| crystal | case | theory | shortest S bond length at the most stable site at the domain wall [Å] | net atomic charge of S from Bader analysis, most stable site at the DW [e] | min. S bond length (preferred domain) [Å] | Bader charge of S in its preferred domain [e] |
|---|---|---|---|---|---|---|
| 180° domain wall on (010) in ferroelectric orthorhombic Pca2_1 Hf0.5Zr0.5O2 with S substituted for O at the wall | with the tetragonal pattern reversed and the polar layers in register, which is locally Pbca, cations ordered in planes that alternate along c, charge 0, defect at (0.25, 0.75, 0.25) of the non-polar parent's cell, 3-fold O site, one defect per 53 Å² of wall | r2SCAN+rVV10 | 2.36 | -1.16 | 2.36 | -1.16 |
| S_N at the 180° (11-20) domain wall in wurtzite AlN | IDB in the armchair configuration, defect charge q = +1, DW area of 107 Å² per defect | r2SCAN+rVV10 | 2.21 | -1.74 | 2.21 | -1.74 |